First-principles data

Crystal & Space group & Case & Functional & Remark & Result \\
\hline
RbAu$_{4}$In$_{2}$ & I4/mcm & cell and coordinates from the r²SCAN meta-GGA & GGA-PBEsol & - & product ρλ of resistivity and mean free path (constant mean free path, along a) 27.7 ×10⁻¹⁶ Ω m²; product ρλ of resistivity and mean free path (constant mean free path, along c) 12.0 ×10⁻¹⁶ Ω m²; product ρλ of resistivity and mean free path (constant mean free path, from the conductivity's mean over directions) 19.3 ×10⁻¹⁶ Ω m² \\
beta-nickel monoaluminide & - & Ag$_\text{Al}$ & GGA-PBEsol & not checked against measurements & isotropic principal value of the elastic dipole (positive if it expands the crystal) 4.1 eV \\
titanium trialuminide & I4/mmm & Mg$_\text{Ti}$, TiAl3 prototype, Pearson symbol tI8 & GGA-PBEsol & not checked against measurements & formation energy relative to that of Mg's most stable site (extreme Al-rich limit, where a native defect costs no energy) 0.00 eV; formation energy relative to that of Mg's most stable site (extreme Ti-rich limit, where a native defect costs no energy) 1.32 eV; formation energy relative to that of Mg's most stable site (chemical potentials midway between their two extremes) 0.07 eV \\
the gas-phase reaction Ni(dmap)2 → NiH(dmap) + CH3N(CH3)CH2C(CH3)O & - & dmap: 1-dimethylamino-2-propoxide & CCSD(T)//ωB97M-V & the same calculation in ωB97M-V missed its lab check on main-group barriers; the saddle lies below the separated products; a ground state's spin is unsure; the products need a change of spin & activation enthalpy at 298 K (one step) 166.8 kJ/mol \\
nitrided SiO$_{2}$ film on the Si(110) substrate & - & mean line of the regular Si atoms inside the amorphous SiO2 in a stack & r²SCAN ΔSCF on HSE06 geometries & one small model of the interface; the frozen core made Si's shifts 12% too large in test molecules; includes this model's interface dipole & core-level Si 2p binding-energy shift (relative to the mean line inside the Si) 4.03 eV \\
LaF$_{3}$ (bulk) & P-3c1 & etch reaction LaF3(s) + 2 THF(g) → LaF3(THF)2(g) & HSE06-D3(BJ)//r²SCAN+rVV10 & only r2SCAN+rVV10 has a lab check's verdict & overall reaction energy per atom removed 2.55 eV \\
neutral loss of PF$_{3}$ on electron ionization of gaseous Co(CO)(NO)(PF$_{3}$) (products: Co(CO)(NO)⁺ + PF$_{3}$ + 2 e⁻) & - & - & r²SCAN-D4//ωB97X-D3(BJ) & not checked against measurements & thermochemical threshold energy at 0 K 9.47 eV \\
aqueous hydrolysis of the silicon model compound Si(SiH$_{3}$)F$_{2}$-SiH$_{3}$ at the Si-Si bond & - & associative pathway in pure water, 3 extra explicit H2O & ωB97M-V/SMD//B3LYP-D4 & this method missed its lab check & electronic energy of the product complex relative to the separated reactants -140.7 kJ/mol \\
reaction Ta(N(CH3)2)5* + H* → Ta(N(CH3)2)4* + HN(CH3)2* on Al-terminated Al3Ta(110) & - & - & RPBE//rev-vdW-DF2 & the saddle is only one stage's, and another may be higher; a lower minimum lies just before the saddle; DFT didn't follow the whole path & activation barrier from the separately adsorbed reactants 0.97 eV \\
polar orthorhombic (Pca21) ZrO2 with N on 3.12% of the anion sites and H on 3.12% of the anion sites & - & no applied stress, Zr$_{32}$O$_{60}$N$_{2}$H$_{2}$ model cell, single-domain crystal, axis convention: 1 the longest axis, 3 parallel to P on the fluorite-referenced branch & DFT-LDA & not checked against measurements & elastic constant C11 400 GPa; elastic constant C22 390 GPa; elastic constant C33 386 GPa; elastic constant C23 138 GPa; elastic constant C13 131 GPa; elastic constant C12 164 GPa \\
abstraction reaction WF$_{6}$ + CH$_{3}$ → WF$_{5}$ + CH$_{3}$F in the gas phase & - & - & PW6B95-D3(BJ)//ωB97X-D3(BJ) & the same calculation in ωB97M-V missed its lab check on activation energies; strong spin-orbit coupling is left out & activation enthalpy at 298 K (from separated reactants, doublet path) 47.6 kJ/mol \\
junction of two C54 TiSi$_{2}$(001) slabs with an interlayer of 6.8 chlorine atoms per nm² & - & stack reads bottom to top, no relative rotation of close-packed rows, lattice constants a < b < c & GGA-PBEsol & the same calculation in r2SCAN missed its lab check; an idealized interface; the parted faces rebuild; a lower structure may exist & work of separation (at the weakest cut) 0.49 J/m² \\
YIrSn & Pnma & r2SCAN-relaxed structure, b < a < c & LAK & - & product ρλ of resistivity and mean free path (constant mean free path, along a) 13.2 ×10⁻¹⁶ Ω m²; product ρλ of resistivity and mean free path (constant mean free path, along b) 16.3 ×10⁻¹⁶ Ω m²; product ρλ of resistivity and mean free path (constant mean free path, along c) 31.9 ×10⁻¹⁶ Ω m²; product ρλ of resistivity and mean free path (constant mean free path, from the conductivity's mean over directions) 17.8 ×10⁻¹⁶ Ω m² \\
freestanding (100)-oriented monoclinic ZrO$_{2}$ (P21/c) thin film with a thickness of 6 cation layers & - & O → 2 Cl substitution, 1 per 28 Å² on each side & one-shot HSE06 on r²SCAN+rVV10 orbitals and geometries & not checked against measurements; the k-mesh can miss a band edge & ionisation energy (mean of both faces) 8.50 eV; electron affinity (mean of both faces) 4.19 eV; computed band gap (counting any surface states) 4.3 eV \\
corundum (alumina) & - & Au$_\text{Al}$, charge -2, atom: O with 3 Al at 1.78 to 1.86 Å, 1 Au at 2.09 Å and 1 O at 2.30 Å, 2.1 Å from the defect & r²SCAN ΔSCF & such values missed their lab check & core-level O 1s binding-energy shift (relative to the perfect crystal) -1.46 eV; initial-state part of the O 1s shift (relative to the perfect crystal) -1.18 eV; final-state (screening) part of the O 1s shift (relative to the perfect crystal) -0.28 eV \\
aqueous-phase deprotonation reaction [Cu(H2O)6]²⁺ → [Cu(OH)(H2O)5]⁺ + H⁺ & - & - & ωB97M-V/SMD//B3LYP-D4 with 12 explicit outer waters & this method missed its lab check; the method's mean absolute error on like measurements is 1.6 log units & pKa at 25 °C 5.0; standard Gibbs energy of reaction at 25 °C 28.6 kJ/mol \\
the gas-phase dissociation NbOBr → NbBr + O & - & - & r²SCAN-D4//ωB97X-D3(BJ) & not checked against measurements & bond dissociation energy at 0 K 7.53 eV \\
isolated system of one neutral neon atom and one neutral iron atom & - & most stable electronic state found, E = 0 for the dissociated atoms & scalar-relativistic MP2 & not checked against measurements & interaction energy (1 Å apart) 44.06 eV; interaction energy (1.1 Å apart) 27.95 eV; interaction energy (1.2 Å apart) 17.92 eV; interaction energy (1.3 Å apart) 11.53 eV; interaction energy (1.4 Å apart) 7.370 eV; interaction energy (1.5 Å apart) 4.841 eV \\
diamond cubic Si & Fd-3m & Cr on Si's site, in the growth that favours it most, with chemical potentials relative to the elements of -0.79 eV for Cr and 0 eV for Si & r²SCAN with HSE06 band edges & not checked against measurements & formation energy with Fermi level at valence band top (charge 0) 3.17 eV; formation energy with Fermi level at valence band top (charge -1) 4.24 eV; formation energy with Fermi level in mid gap 3.17 eV \\
amorphous In-Ga-Zn oxide (In:Ga:Zn = 4:2:3) & - & In atom (bonded to 5 O; 3.12 Å from the defect) at interstitial H (charge +1; as a hydroxyl; nearest metals Zn at 2.3 Å, In at 2.4 Å, Ga at 2.5 Å, Zn at 2.7 Å and In at 3.0 Å) & r²SCAN & not checked against measurements; a learned potential made the glass; includes a lasting rearrangement of the glass; without the cell's charged background, about 0.2 eV higher per unit of positive charge; with the core hole its sign may differ & initial-state In 1s binding-energy shift (relative to its element's mean in the defect-free film) -0.16 eV; initial-state In 1s binding-energy shift (relative to the same atom without the defect) -0.05 eV \\
organosilicate glass (SiCOH) with CH3/Si = 1/3 (Si$_{30}$C$_{10}$O$_{55}$H$_{30}$ model) & - & reaction Si-O + HCl → Si-Cl + H-O of one molecule with one Si-O bond, single typical site: bond length 1.62 Å, Si under attack with 4 O neighbors, departing O with 2 Si neighbors and a bond angle of 137° & transition-state theory on r²SCAN+rVV10 & not checked against measurements; the glass is a bond-switching model; may be several orders of magnitude too high; the highest of 2 saddles; rough, as the saddle's unstable mode wasn't resolved; a higher saddle may lie on the way; no tunnelling or back reaction & log10 of the rate constant in s⁻¹ (once the molecule is beside the bond, 25 °C) -13.9; log10 of the rate per bond in s⁻¹ (in equilibrium with the gas at 1 bar, 25 °C) -18.8 \\
formation of Ge(OH)$_{2}$(OOH)(SiH$_{3}$) and SiH$_{4}$ from H$_{2}$O$_{2}$ and Ge(OH)$_{2}$(SiH$_{3}$)$_{2}$ in aqueous solution & - & purely implicit solvation in pure water, undissociated molecules at 1 M & LC-ωPBE-D3(BJ)/SMD//B3LYP-D4 & checked against only a few measurements & Gibbs energy of reaction at 25 °C -19.4 kJ/mol \\
CHOH adsorbed on Mo(110) with an F precoverage of 7.1 nm⁻² & - & slab cell with a surface area of 1.12 nm² & rev-vdW-DF2 & this method missed its lab check on clean surfaces; the layer rearranges into a higher form than its reference, and a lower one may exist & formation energy (against CH4(g), H2O(g) and H2(g)) 1.35 eV \\
bare Cu(110) surface & - & reaction [C4H9S]* + Hf(NMe2)4 → NMe2* + [C4H9S]Hf(NMe2)3 (Hf(NMe2)4 = tetrakis(dimethylamido)hafnium) at a full inhibitor layer of butanethiol (bound by BuSH → C4H9S* + ½ H2; 5.6 per nm²), in-plane cell area 1.08 nm² & rev-vdW-DF2//r²SCAN+rVV10 & not checked against measurements; a structure isn't fully relaxed; a surface atom is drawn up, over an unknown barrier; an inhibitor lifts off the surface, over an unknown barrier; includes a rearrangement of the surface; the top may be a constrained point on the way into the layer & transition-state energy (relative to the separated reactants) 1.97 eV \\
aqueous [WO$_{2}$F$_{2}$(OH)(H$_{2}$O)]⁻ ion & - & octahedrally coordinated, singlet spin state & B3LYP-D4/C-PCM with 12 explicit outer waters & - & mean bond length from W to F 2.011 Å; mean bond length from W to oxo 1.743 Å; mean bond length from W to hydroxide 1.941 Å; mean bond length from W to water 2.296 Å; number of hydrogen bonds donated to the outer waters 3; number of hydrogen bonds accepted from the outer waters 6 \\
aqueous oxidation of the Si-Si bond of SiH(OSiH3)2-SiH3 (a cluster model of silicon's native oxide) by HO2⁻ & - & multistep oxidation in 1 M etchant with 3 extra explicit solvent waters & PBE0-D3(BJ)/SMD//B3LYP-D4 & this method missed its lab check & Gibbs energy of the reactant complex relative to the separated reactants (25 °C) 28.0 kJ/mol; Gibbs energy of the intermediate relative to the separated reactants (adduct, 25 °C) -5.1 kJ/mol; Gibbs energy of the second transition state relative to the separated reactants (Si-O forms, Si-Si breaks and O-O breaks, 25 °C) 20.2 kJ/mol; Gibbs energy of the product complex relative to the separated reactants (25 °C) -533.4 kJ/mol \\
InMe3 adsorbed on α-cristobalite SiO2(101) with 4.9 single silanols per nm² & - & adsorbed as the whole molecule, 0.61 per square nanometre & HSE06-D3//r²SCAN+rVV10 & the same calculation in r2SCAN+rVV10 missed its lab check & adsorption energy (negative if bound) -0.90 eV \\
gas-phase reaction MoO2F2 → MoO2F + F & - & - & optB88-vdW//PBE0-D3(BJ) & - & reaction enthalpy at 298 K 580.7 kJ/mol \\
lead atom replacing tungsten in a free-standing 2H-WS$_{2}$ monolayer & - & - & HSE & the same atoms are lower as another defect; such sites, shapes and spins missed their lab check & distance from the Pb atom to its nearest neighbour, S (charge +1) 2.60 Å; Bader charge of the Pb atom (charge +1) 1.21 e; distance from the Pb atom to its nearest neighbour, S (charge 0) 2.60 Å; Bader charge of the Pb atom (charge 0) 1.18 e; net spin moment (charge -1) 1 μB; distance from the Pb atom to its nearest neighbour, S (charge -1) 2.58 Å \\
additional gallium atom in the amorphous Si$_{2}$N$_{2}$O matrix & - & q = +3 e, Fermi level in mid-gap, arithmetic mean over the global-minimum sites of the cells & r²SCAN & not checked against measurements; a learned potential made the glass; the guest binds to a flaw of the glass in some cells & solution energy (against bulk Ga) 4.99 eV; solution energy (against a free Ga atom) 2.15 eV \\
gas-phase reaction [Pb(NMe2)2]2 → 2 Pb(NMe2)2 & - & - & PBE0-D3(BJ) & not checked against measurements & dissociation enthalpy at 298 K 138.7 kJ/mol; reaction entropy at 298 K and 1 bar 209 J/(mol K) \\
aqueous reaction of the HF$_{2}$⁻ anion with Zn(OH)(H$_{2}$O)$_{2}$-OZn(OH)(H$_{2}$O)$_{2}$ (a model cluster for oxides of In, Ga, Zn or Sn, including IGZO and ITO) that breaks the Zn-O bond & - & pathway other than the lowest located, new ligand first coordinates at the metal center, 3 additional waters treated explicitly, 1 molar etchant & PBE0-D3(BJ)/SMD//B3LYP-D4 & this method missed its lab check; the metal has fewer neighbors than in many solids, so may react far more easily than its film; the metal may hold too few waters; ωB97M-V's barriers on metals are below measured ones; forms with a further bridge, which can be much lower, were left out & Gibbs energy barrier at 25 °C (largest rise from the reactants or any minimum reached first) 43.1 kJ/mol \\